hydroxylated m-HfO2(-111) slab with 2.3 singly coordinated and 2.3 bridge-bonded OH groups per nm² of surface, C atom (in C6H18N3Sn; bonded to 3 H and N; one of 6 alike) of the adsorbed product of the step O-H* + Sn(NMe2)4 → O-Sn(NMe2)3* + HNMe2, coverage 0.76 per nm² by r²SCAN+rVV10 (remark: the product may have lower forms) => shortest bond length C-H 1.09 Å, longest bond length C-H 1.10 Å, bond length C-N 1.49 Å, height above the adsorbate-free surface's top heavy atom 1.2 Å
NH2/NH-terminated β-Si3N4(10-10) with 4.5 NH2 nm⁻² and 4.5 NH nm⁻², C atom (bonded to 3 H and Ga; C-Ga 2.00 Å; one of 2 alike) of intact adsorbed GaMe3, coverage 0.76 per nm² by r²SCAN+rVV10 => shortest bond length C-H 1.09 Å, longest bond length C-H 1.10 Å, height above the adsorbate-free surface's top heavy atom 1.0 Å
(0001)-oriented α-Al2O3 with its surface hydroxylated to 15.3 bridging OH per nm², C atom (in C4H10AlO4; bonded to 3 H and C; one of 2 alike) of the adsorbed product of the step O-AlMe(OiPr)* + O3 → O-Al(OiPr)(OOOMe)* (earlier: AlMe2(OiPr) monomer binds at O-H and loses Me as CH4), coverage 0.73 per nm² by r²SCAN+rVV10 (remark: the product may have lower forms) => shortest bond length C-H 1.09 Å, longest bond length C-H 1.10 Å, bond length C-C 1.52 Å, height above the adsorbate-free surface's top heavy atom 4.1 Å